amorphous In-Ga-Zn-O (In:Ga:Zn = 2:3:1), In atom (neighbours O at 2.04, 2.09, 2.09 and 2.20 Å; H at 2.08 Å; nearest metal In at 3.16 Å; 2.08 Å from the defect) at an O vacancy holding one H (charge 0; as H on metal; the missing O was bonded to 3 In; nearest metals In at 2.0 Å, In at 2.1 Å, Ga at 2.4 Å, In at 2.6 Å and Ga at 3.1 Å) / LAK on r2SCAN geometries (remark: a learned potential made the glass; it may ionize in a larger cell; this form is never the stable one in HSE06) / net s spin on the atom (in its PAW sphere) 0.002 electrons / net p spin on the atom (in its PAW sphere) 0.002 electrons / net d spin on the atom (in its PAW sphere) 0.001 electrons
pyridine on the bare NiO(100) surface, associative (non-dissociative) adsorption at 0.73 nm⁻² / r2SCAN+rVV10 (remark: no Hubbard U) / deformation energy of the surface 0.14 eV / deformation energy of the adsorbate 0.02 eV / interaction energy of the deformed adsorbate and surface -1.42 eV / nonlocal dispersion term of the adsorption energy -0.32 eV
GaAlSb2 [P-4m2], interstitial Pd, an ordered alloy, with the pure elements as reservoirs / r2SCAN+rVV10 with HSE06 band edges (remark: a lower state may be missing; not checked against measurements) / formation energy with Fermi level in mid gap 0.36 eV / most stable charge with Fermi level in mid gap 0.00 e
dissociation of adsorbed SiHF3 into adsorbed SiHF2 and F on Pt(111) / harmonic transition-state theory on optB88-vdW//rev-vdW-DF2 (remark: the same calculation in rev-vdW-DF2 missed its lab check on barriers; it probably has a faster way to split; DFT didn't follow the whole path) / log10 of the forward rate constant in s⁻¹ (200 °C) -0.2 / log10 of the forward rate constant in s⁻¹ (300 °C) 1.8 / log10 of the forward rate constant in s⁻¹ (400 °C) 3.2 / log10 of the backward rate constant in s⁻¹ (300 °C, per site at unit coverages) 12.1 / log10 of the reaction probability per collision from the gas (300 °C) -10.9
NH adsorbate on Si-terminated CoSi2(111) bearing 9.9 N atoms nm⁻², 1.12 nm² of surface per periodic cell / RPBE//rev-vdW-DF2 (remark: the same calculation in rev-vdW-DF2 missed its lab check on clean surfaces; the surface itself rearranges; the layer rearranges into a higher form than its reference, and a lower one may exist; may include a further rebuilding of the surface) / formation energy (against NH3(g) and H2(g)) -0.02 eV / change in adsorption energy from the clean surface (positive if weaker) -0.67 eV
gallium nitride GaN [P63mc], Ca on Ga's site at the threading edge (a-type) dislocation, Burgers vector 1/3⟨11-20⟩, line along [0001], glide plane (1-100), core structure: 8 ring, one defect per 10.4 Å of line / r²SCAN (remark: not checked against measurements) / transition level above the bulk valence band (0/-1, at the core) 0.70 eV / transition level above the bulk valence band (0/-1, in the bulk) 0.14 eV
monoclinic HfO2 [P21/c], Ca on Hf's site next to interstitial F, net spin 0 μB at charge -1 and 1 μB at charge -2 / r²SCAN (remark: the same atoms are lower as another defect; it has rearranged away from the named sites; one charge is never the lowest (negative U)) / mass-weighted displacement ΔQ between the charge states (-1/-2) 4.24 amu^½ Å / largest displacement of an atom between the charge states (-1/-2) 0.52 Å
α-cristobalite SiO2(101) surface with 4.9 single silanol groups per nm², gain peak (mostly the antisymmetric C-H stretch of CH3 bonded to C) in the infrared difference spectrum (after less before, reacting groups only, field normal to the surface, 20 cm-1 line width) of the step O-MoCl4* + AlEt3 → O-MoEtCl3* + AlEt2Cl (earlier: MoCl5 binds at O-H and loses Cl as HCl), cell covering 1.6 square nanometres / r2SCAN+rVV10 (remark: not checked against measurements; the product may have lower forms) / infrared intensity gained (per cell, as that of one line of the same height) 2.0 km/mol
decomposition CH3OH* → CH3* + OH* on CuAl(001) in its η2 phase (Al/Cu-terminated, axes b < c < a) / r2SCAN+rVV10//rev-vdW-DF2 (remark: not checked against measurements) / reaction energy (each species adsorbed separately) -1.59 eV
single Sc atom on free-standing monolayer 1H-WS2 with one S of the top layer substituted by O, at its adsorption site for approach from above / r2SCAN+rVV10 (remark: this method missed its lab check) / height above the sheet's mid-plane 2.38 Å
rutile SnO2, niobium–zinc defect pair (Nb(Sn)–Zn(Sn)), q = 0, S = 1/2, approximate Cs symmetry / HSE06 / net spin on all the Nb atoms 0.00 electrons / net spin on all the O atoms 1.02 electrons / net spin on all the Sn atoms -0.01 electrons / net spin on all the Zn atoms 0.00 electrons
hafnium nitride HfN [Fm-3m], osmium-on-nitrogen substitution (Os(N)) / r²SCAN (remark: not checked against measurements) / solution energy (against bulk Os and N2) 8.38 eV
Mo impurity at the fcc Rh Σ9 (221)[1-10] symmetric tilt GB, substitutional solute on the Rh site, 1.15 atoms nm⁻² / r2SCAN + Landauer transport (remark: this method missed its lab check on pure metals' clean boundaries; may not be converged) / specific resistance added to the clean boundary's 0.046 fΩ m² / specific resistance 0.450 fΩ m² / mean electron reflection probability 50.4 % / Landauer conductance per area 1.120 ×10¹⁵ S/m²
bare (001) surface of C54-TiSi2, Si atom (in CH3Cl2Si; bonded to C and 2 Cl, and to Si of the surface) of reacted SiMeCl3 (split into CH3Cl2Si (on Si and Ti) and Cl (on Ti)), coverage = 0.64/nm2 / r2SCAN+rVV10 (remark: the thin slab distorts; the surface is metastable, as it has a lower form; other products may be lower) / bond length Si-C 1.86 Å / bond length Si-Cl 2.18 Å / bond length Si-Si (to the surface) 2.36 Å / height above the adsorbate-free surface's top heavy atom 2.4 Å
indium phosphide InP [F-43m], Ga on In's site at the In core of the 30° Shockley partial, Burgers vector 1/6⟨112⟩, line along ⟨110⟩, glide plane (111), core structure: glide set, with its core atoms paired along the line, one defect per 16.7 Å of line / HSE06 on r2SCAN geometries (remark: the same calculation in r2SCAN missed its lab check in Si) / binding energy to the dislocation (positive if they attract, charge 0) 0.14 eV
HCO* → CO* + H* on Si/Ti-terminated Ti5Si3(0001) / harmonic transition-state theory on RPBE//rev-vdW-DF2 (remark: the program warned about an electronic state) / log10 of the forward rate constant in s⁻¹ (200 °C) 5.2 / log10 of the forward rate constant in s⁻¹ (300 °C) 6.7 / log10 of the forward rate constant in s⁻¹ (400 °C) 7.7 / log10 of the backward rate constant in s⁻¹ (300 °C, per site at unit coverages) 0.7